rev-vdW-DF2//r²SCAN+rVV10 predicts that NH3 over fluorinated m-HfO2(001) (7.6 F_br per nm²) (non-dissociative adsorption, θ = 0.95 nm⁻²) (remark: not checked against measurements; one of several forms of this termination; the surface is metastable, as it has a lower form) has an adsorption energy (negative if bound) of -1.44 eV. r²SCAN+rVV10 predicts that SiH2I2 on the 0.25 ML hcp-O (2×2) precovered Ru(0001) surface (non-dissociative adsorption, θ = 0.99 nm⁻²) (remark: not checked against measurements; at best metastable, as a reacted form is lower in r2SCAN+rVV10) has an adsorption energy (negative if bound) of -1.38 eV. RPBE-D3//r²SCAN+rVV10 predicts that AlCl3 adsorbed on amorphous SiO2 with 4.1 OH per nm² (coverage 0.69 per nm², intact) (remark: the same calculation in r2SCAN+rVV10 missed its lab check; one small patch, and a learned potential made the glass; counts from the monomer, though the vapour can be largely dimers; the surface is metastable, as it has a lower form) has an adsorption energy (negative if bound) of -1.52 eV. ωB97M-V//r²SCAN+rVV10 predicts that InMe3 adsorbed on chlorinated rutile TiO2(110), with 2.6 terminal Cl and 2.6 bridging Cl per nm² (non-dissociative adsorption, θ = 0.87 nm⁻²) (remark: not checked against measurements; partly dissociated, with a bond stretched by over 18%; depends on the slab's thickness; at best metastable, as a reacted form is lower in r2SCAN+rVV10) has an adsorption energy (negative if bound) of -1.43 eV. r²SCAN+rVV10 gives trifluoroacetylacetone (enol) adsorbed on bare W(110) (non-dissociative adsorption, θ = 0.88 nm⁻²) (remark: this method missed its lab check) an adsorption energy (negative if bound) of -3.37 eV. RPBE-D3//r²SCAN+rVV10 gives InMe3 adsorbed on bare α-Al2O3(0001) (coverage 0.73 per nm², intact) (remark: not checked against measurements; at best metastable, as a reacted form is lower in r2SCAN+rVV10) an adsorption energy (negative if bound) of -0.92 eV. rev-vdW-DF2//r²SCAN+rVV10 gives Ga(NMe2)3 adsorbed on hydroxylated wurtzite ZnO(0001), with 5.6 bridging OH per nm² (coverage 0.92 per nm², intact) (remark: not checked against measurements; the slab has an unscreened polarization field; counts from the monomer, though the vapour can be largely dimers; a bond of the surface opens) an adsorption energy (negative if bound) of -3.11 eV. ωB97M-V//r²SCAN+rVV10 gives phenol adsorbed on bare Si(100), with buckled dimers (p(2×2)) (non-dissociative adsorption, θ = 0.85 nm⁻²) (remark: the same calculation in r2SCAN+rVV10 missed its lab check) an adsorption energy (negative if bound) of -1.96 eV. ωB97M-V//r²SCAN+rVV10 predicts that SiHMe3 adsorbed on β-Si3N4(0001) with 6.0 F and 6.0 NH per nm² (non-dissociative adsorption, θ = 0.67 nm⁻²) (remark: not checked against measurements) has an adsorption energy (negative if bound) of -0.61 eV. HSE06-D3//r²SCAN+rVV10 gives AlMe2Cl adsorbed on fluorinated bixbyite In2O3(111), with 3.4 bridging F per nm² (coverage 0.56 per nm², intact) (remark: not checked against measurements; counts from the monomer, though the vapour can be largely dimers; at best metastable, as a reacted form is lower in r2SCAN+rVV10) an adsorption energy (negative if bound) of -2.50 eV. RPBE//rev-vdW-DF2 predicts that Cu(dmap)2 adsorbed on Cu(111) (dmap: 1-dimethylamino-2-propoxide) (remark: the same calculation in rev-vdW-DF2 missed its lab check) has an adsorption energy (negative if bound) of 0.02 eV and a formation energy (against Cu(s), CH4(g), H2O(g), NH3(g) and H2(g)) of 13.12 eV. r²SCAN+rVV10 predicts that GaEt3 adsorbed on bare NiSi(010), in the setting Pnma, whose b is the shortest axis (non-dissociative adsorption, θ = 0.89 nm⁻²) (remark: not checked against measurements; partly dissociated, with a bond stretched by over 18%; the thin slab distorts; the surface is metastable, as it has a lower form; at best metastable, as a reacted form is lower in r2SCAN+rVV10) has an adsorption energy (negative if bound) of -1.59 eV. optB88-vdW//rev-vdW-DF2 gives CHCOH adsorbed on Ni(111) (remark: the same calculation in rev-vdW-DF2 missed its lab check) an adsorption energy (negative if bound) of -3.14 eV and a formation energy (against CH4(g), H2O(g) and H2(g)) of 2.30 eV. r²SCAN+rVV10 gives Pt(MeCp)Me3 adsorbed on a free sheet of graphene (non-dissociative adsorption, θ = 0.77 nm⁻²) (remark: not checked against measurements) an adsorption energy (negative if bound) of -0.54 eV. RPBE-D3//r²SCAN+rVV10 predicts that atomic Cl adsorbed on hydroxylated monoclinic ZrO2(001), with 7.5 bridging OH per nm² (coverage 0.93 per nm²) (remark: not checked against measurements) has an adsorption energy (negative if bound) of -1.06 eV and an adsorption energy (against half a free Cl2 molecule) of 0.23 eV. RPBE//rev-vdW-DF2 gives Ti(CH3)2Cp2 adsorbed on Si-terminated C54-TiSi2(111) precovered with 8.8 Si per nm² (1.82 nm² cell) (remark: the same calculation in rev-vdW-DF2 missed its lab check on clean surfaces; a pose with a barely broken bond is lower; an adsorbed state may be short-lived; the search may have missed a lower arrangement of the layer) an adsorption energy (negative if bound) of 0.35 eV and a change in adsorption energy from the clean surface (positive if weaker) of -0.01 eV.